Simulation summary

compound & case & method & remark & result \\
\hline
Mo(CH2CHCH2)Cp(CO)2 adsorbed on Mo(321) precovered with 10.8 NH per nm² & 1.67 nm² cell & RPBE//rev-vdW-DF2 & the same calculation in rev-vdW-DF2 missed its lab check on clean surfaces; an adsorbed state may be short-lived; it may split as it lands & chemisorption or physisorption energy (negative if bound) 0.24 eV \\
SiHMe3 adsorbed on bare β-Si3N4(0001) & coverage 0.67 per nm², intact & ωB97M-V//r2SCAN+rVV10 & not checked against measurements; the surface is metastable, as it has a lower form; at best metastable, as a reacted form is lower in r2SCAN+rVV10 & E_slab+ads − E_slab − E_ads,free -1.50 eV \\
SiH₃N(CH₃)₂(ads) on (Co,Si)-terminated CoSi(100) with CH₂CHCH₂(ads) already present at 3.4 nm⁻² & 1.17 nm² cell & r2SCAN+rVV10//rev-vdW-DF2 & the same calculation in rev-vdW-DF2 missed its lab check on clean surfaces; an adsorbed state may be short-lived; it may split as it lands; the slab's lower magnetic state isn't used & chemisorption or physisorption energy (negative if bound) -1.12 eV; coverage-induced change in adsorption energy from the clean surface (positive if weaker) 1.23 eV \\
CH₃CH(CH₃)NH₂ on the θ-CuAl₂(101) surface terminated by Al and Cu & - & RPBE//rev-vdW-DF2 & the same calculation in rev-vdW-DF2 missed its lab check & chemisorption or physisorption energy (negative if bound) -0.51 eV; formation energy w.r.t. CH₄(g) + NH₃(g) + H₂(g) 2.05 eV \\
adsorbed HCl on the Ni-terminated δ-phase Ni₂Si(100) slab (lattice parameters b < a < c) with a preadsorbed H coverage of 11.5 nm⁻² & 1.05 nm² cell & rev-vdW-DF2 & this method missed its lab check on clean surfaces; an adsorbed state may be short-lived & chemisorption or physisorption energy (negative if bound) -0.29 eV; coverage-induced change in adsorption energy from the clean surface (positive if weaker) 0.20 eV \\
H₂O₂ on the bare (111) surface of bixbyite In₂O₃ & coverage 0.56 per nm², intact & rev-vdW-DF2//r2SCAN+rVV10 & at best metastable, as a reacted form is lower in r2SCAN+rVV10 & E_slab+ads − E_slab − E_ads,free -1.04 eV \\
Ti(NMe2)4 adsorbed on bare Cu2O(111) & coverage 0.81 per nm², intact & ωB97M-V//r2SCAN+rVV10 & not checked against measurements; partly dissociated, with a bond stretched by over 18% & E_slab+ads − E_slab − E_ads,free -3.60 eV \\
H₂O₂ on O/Ir(111) at an O precoverage of 9.7 atoms/nm² & 1.03 nm² cell & rev-vdW-DF2 & this method missed its lab check on clean surfaces; the layer rearranges into a higher form than its reference, and a lower one may exist; the search may have missed a lower arrangement of the layer & chemisorption or physisorption energy (negative if bound) -0.36 eV; coverage-induced change in adsorption energy from the clean surface (positive if weaker) 0.30 eV \\